Calculations on Rb2GeSi3O9 [P63/m] (at 300 K) with r2SCAN meta-GGA yield a frequency at which the normalised accumulated lattice thermal conductivity for 100 nm crystallites reaches 50% of 94 cm^-1 and a frequency at which the normalised accumulated lattice thermal conductivity for 100 nm crystallites reaches 90% of 333 cm^-1. Calculations on FeAsP [#14] (for T = 600 K) with r2SCAN meta-GGA yield a κL along a in a single 100 nm grain of 8.1 W/(m·K), a b-axis κph within one 100 nm crystallite of 11 W/(m·K) and an intragrain lattice thermal conductivity along c for a grain size of 100 nm of 10 W/(m·K).